CO2 adsorbed on Rh(211) precovered with 5.6 CO per nm², 1.07 nm² cell by optB88-vdW//rev-vdW-DF2 (remark: the same calculation in rev-vdW-DF2 missed its lab check on clean surfaces; it binds differently on the clean surface) → shift in adsorption energy vs. the clean surface (positive if weaker) 0.21 eV
cubic diamond (C), Sc_{C}, charge 0, spin 1/2, about Cs symmetry, nucleus: Sc with 12 C at 1.86 to 2.64 Å, part of the defect, 1.86 Å from the atom with the most spin by DD-PBE0 on HSE06 geometries → spin-up minus spin-down electron count in the atom's Voronoi cell 0.124 electrons
PtSi (Pnma), MnP-type structure, axes b < a < c, in shear on (101) along [010], other stresses relaxed by RPBE (remark: not checked against measurements; in r2SCAN the structure is unstable, or nearly so, even before it's strained; earlier instabilities weren't tested) → shear strain (engineering) at peak stress 15.8 %
decomposition of Si2H6* to SiH3SiH2* + H* over silicon-terminated tetragonal MoSi2(112) with preadsorbed oxygen (7.3 atoms/nm²), 1.24 nm² cell by harmonic transition-state theory on r2SCAN+rVV10//rev-vdW-DF2 (remark: the same calculation in rev-vdW-DF2 missed its lab check on clean surfaces' barriers; the surface itself rearranges; the layer rearranges into a lower form than its reference; counts from the reactant's rearranged layer; may include a further rebuilding of the surface; a lower path may have been missed) → base-10 logarithm of the per-site reverse rate constant in s⁻¹ at 300 °C and unit coverages 5.8
rock salt ZnO with Na on 25% of the cation sites and Al on 25% of the cation sites, stress-free, one quasi-random Zn24Na12Al12O48 cell by DFT (LDA) (remark: not checked against measurements) → a lattice parameter 4.208 angstrom
hexagonal La2O3 (P-3m1), Sb on La's site, net spin 1 μB at charge +1 and 0 μB at charge 0 by DD-r2SCAN (remark: one charge is never the lowest (negative U); the host also self-traps holes; from an extrapolated curve; such barriers missed their lab check, and real ones can be far lower) → classical h⁺ capture barrier (CCD curve crossing, q_initial = 0) 0.41 eV
V (Im-3m, No. 229), (110) cleavage, cut between atomic planes 2.11 Å apart by DFT-r2SCAN (remark: r2SCAN probably overstates the clean faces' magnetism) → rigid-body separation energy E_sep at a crack opening of 1.4 Å 3.286 J/m2, rigid-body separation energy E_sep at a crack opening of 1.9 Å 4.173 J/m2, rigid-body separation energy E_sep at a crack opening of 2.6 Å 4.848 J/m2, rigid-body separation energy E_sep at a crack opening of 3.6 Å 5.221 J/m2, ideal work of separation (rigid, fully separated) 5.354 J/m2
gas-phase reaction of Pt(CH2CHCH2)2 with HBr giving the oxidative-addition product PtH(CH2CHCH2)2Br by ωB97M-V//ωB97X-D3(BJ) (remark: this method missed its lab check on activation energies) → enthalpy of activation at 298 K (singlet pathway, from separated reactants) 56.7 kJ mol⁻¹